Calculated properties

ordered Hf₀.₅Ti₀.₅O₂ (I4₁/a) | PBE (remark: doubtful: it includes the strain energy of another functional's geometry) | HfO₂–TiO₂ mixing energy (P42/nmc endmembers as reference) -68.14 meV/atom